Simulation summary

Task: estimate the PBEsol result for manganese substituted for ruthenium at the coincidence-site-lattice (CSL) interface of RuAl(110) and Ti(0001) (solute coverage 1 atom per 1.26 nm², 10:18 coincidence cell, 5.3° rotation, Ti strained -2.2% and -4.2%) (remark: not checked against measurements; an idealized interface, with no sites tried inside the Ti).
Answer: segregation energy at the most stable site, relative to a substitutional site in bulk RuAl (negative = favorable segregation) 0.07 eV

Q: What does r2SCAN give for nickel substituted for aluminum at the coincidence interface of RuAl(110) and oxygen-terminated alpha-quartz SiO2(0001) (solute substitution for Al at a distance of 0.6 Å from the interface plane, one solute per 1.26 nm², 10:6 surface-cell coincidence, 0° rotation, strain on SiO2 1.1% and -1%) (remark: not checked against measurements; an idealized interface, with no sites tried inside the SiO2; the partner has distorted; the host has moments that may be an artifact; the interface was relaxed in a higher electronic state)?
A: The energy of the segregated solute minus that of the solute on a substitutional site in bulk RuAl is -0.29 eV.

Q: What does r2SCAN give for Ti substituting for Ru at the Σ7 (321)[-111] symmetric tilt grain boundary in CsCl-type RuAl (Ru-site substitution at the site of greatest compression, GB area per solute 1.00 nm²) (remark: not checked against measurements)?
A: The energy of the segregated solute minus that of the solute on a substitutional site in bulk RuAl is -0.20 eV.

Task: estimate the RPBE result for Ta substituting for Ru at the coincidence interface of RuAl(110) with Ti-terminated TiN(111) (one solute per 1.64 nm² of interface, lattice-matched at 13:21 surface cells with a 11.3° twist, mismatch strain of 1.7% and -1.2% taken up by TiN) (remark: not checked against measurements; an idealized interface, with no sites tried inside the TiN).
Answer: segregation energy at the most stable site, relative to a substitutional site in bulk RuAl (negative = favorable segregation) 0.09 eV